First-principles data

According to MACE-MPA-0 (machine-learned potential), Sc$_2$ZrCo$_3$ in P4/mmm, No. 123 has a stiffness matrix element C44 of 46.29 GPa, a Poisson's ratio (Hill) of 0.300, a longitudinal wave speed c$_L$ in a polycrystal of 5.537 km/s, a shear sound speed (polycrystalline) of 2.957 km/s and a Debye characteristic temperature from elastic data of 393.1 K.

According to BEEF-vdW, Na2TiNi2S4 in P-1 has a D(E) averaged from about 0.4 eV below to about 0.4 eV above E$_F$ of 0.634 states/eV per atom.